Simulation summary

Gd2ZnO4 (space group C2/m), (001) facet, terminated by O over Gd | r2SCAN | filled surface states above valence top 0.16 eV | tensile surface stress averaged over directions 0.8 N/m
InGaO3 (space group R-3), point defect Ga_In | DD-RSH-CAM | transition level above valence band (+2/+1) 0.76 eV | transition level below conduction band (+2/+1) 3.73 eV | transition level above valence band (+1/0) 1.51 eV | transition level below conduction band (+1/0) 2.98 eV
Ag2SiS3 (space group P2_1/c), (001) facet, terminated by a half-occupied layer of Ag over 2 S, Ag, S, 2 Si, S, Ag, 2 S and 2 Ag, from the bulk band edges | HSE06 | electron affinity 3.56 eV
wurtzite-stannite Cu2ZnGeS4, (110) facet, terminated by ZnS over CuS | r2SCAN | outer atoms move out from slab middle (Zn) -0.57 Å | outer atoms move out from slab middle (S) 0.09 Å